DFT results

Within HSE06, the (10-10) surface plane of trigonal PtB in P-3m1 (13.3 Å slab) is found to have a calculated energy band gap of 0.00 eV. Within MGGAC, triclinic Be2Sn2P3Bi in P1 is found to have a calculated energy band gap of 0.75 eV. Within HSE06, the (10-11) surface of Ta7V6 in R-3m (8.6 Å film) is found to have a calculated energy band gap of 0.00 eV. The (001) surface plane of orthorhombic LaCuIn2 in Cmcm (10.9 Å slab) was studied in HISS, where its calculated energy band gap equals 0.00 eV. A (100) film of BaMgAu2Zn (roughly 9 Å in thickness, outermost Au sites occupied by Ag) was studied in HSE06, where its calculated energy band gap equals 0.00 eV. Within PBEsol, the (100) surface of D022 VPt3 in I4/mmm (7.7 Å film) is found to have a calculated energy band gap of 0.00 eV. Within HSE06, Ti5VRh6 in Immm is found to have a calculated energy band gap of 0.00 eV. Within EV93, the (110) surface of ZnHfN2 in I-42d (6.6 Å film) is found to have a calculated energy band gap of 0.95 eV.